{"compound": "Cs4ZrO4", "space_group": "P21/c", "method": "r2SCAN+rVV10", "average Bader charge of Cs [e]": 0.80, "average Bader charge of Zr [e]": 2.39, "average Bader charge of O [e]": -1.40}
{"compound": "YGe2", "space_group": "Cmmm", "method": "r²SCAN", "unscreened Drude ħω_p [eV]": 4.98, "lowest of the three principal unscreened plasma energies [eV]": 2.73, "position of the lowest plasmon resonance [eV]": 15.69, "−ε1/ε2 at 633 nm": 0.27, "absorptance averaged over the solar spectrum in the opaque limit [%]": 42, "VLT (10 nm film) [%]": 32}